DFT results

With r2SCAN meta-GGA, we obtain for tetragonal Be1 Cd1 P4 Si2 in I-4 a bulk modulus K of 90 GPa.
With r2SCAN+rVV10, we obtain for PtTl2 in I4/mcm a bulk modulus K of 84 GPa.
With r2SCAN+rVV10, we obtain for Co4Pt in I4/m a bulk modulus K of 216 GPa.
Calculations on tetragonal Al1 Cu2 Ga1 S4 in I-4 with r2SCAN meta-GGA yield a bulk modulus K of 87 GPa.
Calculations on orthorhombic Mo1 Rh2 in Pnma with r2SCAN meta-GGA yield a bulk modulus K of 291 GPa.
Calculations on tetragonal Cu5 Ni4 in I4/mmm with DFT (PBEsol) yield a bulk modulus K of 195 GPa.
With r2SCAN meta-GGA, we obtain for tetragonal Al1 Os3 V2 in P4/mmm a bulk modulus K of 293 GPa.
Calculations on ZnSbO3 in R3 with r2SCAN+rVV10 yield a bulk modulus K of 135 GPa.